{"compound": "cubic As1 Ni7", "space_group": "No. 225", "method": "r2SCAN meta-GGA", "interband imaginary permittivity ε″ at 0.5 eV": 100, "interband imaginary permittivity ε″ at 0.75 eV": 58, "interband imaginary permittivity ε″ at 1 eV": 51, "interband imaginary permittivity ε″ at 1.25 eV": 45, "interband imaginary permittivity ε″ at 1.5 eV": 35, "interband imaginary permittivity ε″ at 2 eV": 24}
{"compound": "Mg3Pt3Al", "space_group": "Cmmm", "method": "r2SCAN meta-GGA", "interband imaginary permittivity ε″ at 0.5 eV": 71, "interband imaginary permittivity ε″ at 0.75 eV": 44, "interband imaginary permittivity ε″ at 1 eV": 26, "interband imaginary permittivity ε″ at 1.25 eV": 22, "interband imaginary permittivity ε″ at 1.5 eV": 16, "interband imaginary permittivity ε″ at 2 eV": 9.3}